{"formula": "Co6 Cu5 Ru3", "sg": "P3m1", "xc": "PET-OMat-S (machine-learned potential)", "Voigt–Reuss–Hill shear modulus [GPa]": 81.95, "isotropic Young's modulus in the Voigt–Reuss–Hill (VRH) scheme [GPa]": 213.0, "elastic stiffness c11 [GPa]": 311.9, "elastic stiffness c12 [GPa]": 134.1, "elastic stiffness c13 [GPa]": 99.95, "elastic stiffness c33 [GPa]": 305.4}
{"formula": "Lu1 Pt2 Si2", "sg": "P4/nmm", "case": "Hf substituting for Lu, 1 out of 8", "xc": "DFT (PBEsol)", "ΔE_sub [eV]": 1.11}
{"formula": "Cs1 O2 Tl1", "sg": "R-3m", "case": "(11-20) surface plane, d_slab = 7.1 Å", "xc": "DFT (PBEsol)", "surface energy [J/m2]": 0.29}
{"formula": "Ag2 As1 Cs3 K1 Sb1", "sg": "Pm", "xc": "HSE06 hybrid DFT", "enthalpy of formation [eV atom⁻¹]": -0.43}